Crystal & Symmetry & Case & Theory & Remark & Result \\
\hline
amorphous In-Ga-Zn-O (In:Ga:Zn = 1:1:2) & - & O atom (bonded to 2 In and 1 Ga; 3.49 Å from the defect) at an O vacancy (charge 0; the missing O was bonded to 1 In, 1 Ga and 2 Zn; nearest metals Ga at 1.6 Å, In at 1.6 Å, Zn at 2.7 Å, Zn at 2.9 Å and Ga at 3.1 Å) & HSE06 on r2SCAN geometries & such values missed their lab check; a learned potential made the glass; the sign means little, as η is near 1 & quadrupole coupling C_Q of ¹⁷O 4.39 MHz \\
monoclinic HfO2 & P21/c & Ca on Hf's site next to N on O's site, charge -2, spin 1/2, on the O site with 4 Hf at a mean 2.20 Å, about C1 symmetry & PBEsol on HSE06 geometries & - & net spin on all the Ca atoms 0.03 electrons; net spin on all the Hf atoms 0.00 electrons; net spin on all the N atoms 0.74 electrons; net spin on all the O atoms 0.23 electrons \\